Computed values

DFT-r2SCAN run on amorphous InGaZnO4 (cooled at 270 K/ps), O atom (bonded to 1 Ga and 3 Zn at 1.92 to 2.31 Å), defect-free, quenched sample 8 (remark: such values missed their lab check; a learned potential made the glass) finished: quadrupole coupling C_Q of ¹⁷O = -2.91 MHz, field-gradient asymmetry η = 0.86